Crystal & System & Theory & Remark & Result \\
\hline
scandium replacing one host atom in the outermost plane of the tungsten (100) surface & - & rev-vdW-DF2 & - & Sc z-coordinate relative to the top atoms of the clean slab (positive towards vacuum) 0.42 Å; Sc displacement from the ideal lattice site 0.52 Å; r(Sc–nearest W) 2.90 Å; Bader net atomic charge Q(Sc) 1.27 e; max. host atom displacement 0.18 Å \\
NiSi(111) slab with one Sc atom substituted at the Ni site 1.7 Å below its Ni/Si-terminated surface & b < a < c setting, Sc relaxes off-site & rev-vdW-DF2 & a host atom moved far off its site; metastable, as a structure with a displaced host atom lies lower & Sc z-coordinate relative to the top atoms of the clean slab (positive towards vacuum) -0.89 Å; Sc displacement from the ideal lattice site 0.94 Å; r(Sc–nearest Ni) 2.47 Å; r(Sc–nearest Si) 2.63 Å; Bader net atomic charge Q(Sc) 1.38 e; max. host atom displacement 1.35 Å \\
Sc in place of one Al atom in the top plane of the Al-terminated NiAl(100) surface & - & rev-vdW-DF2 & - & Sc z-coordinate relative to the top atoms of the clean slab (positive towards vacuum) 0.48 Å; Sc displacement from the ideal lattice site 0.48 Å; r(Sc–nearest Ni) 2.70 Å; r(Sc–nearest Al) 2.98 Å; Bader net atomic charge Q(Sc) 1.32 e; max. host atom displacement 0.08 Å \\
one scandium atom incorporated on the platinum sublattice of PtSi at 4.0 Å below the silicon-terminated (011) face & lattice constants ordered b < a < c & rev-vdW-DF2 & - & Sc z-coordinate relative to the top atoms of the clean slab (positive towards vacuum) -3.53 Å; Sc displacement from the ideal lattice site 0.50 Å; r(Sc–nearest Si) 2.59 Å; r(Sc–nearest Pt) 2.76 Å; Bader net atomic charge Q(Sc) 1.39 e; max. host atom displacement 0.37 Å \\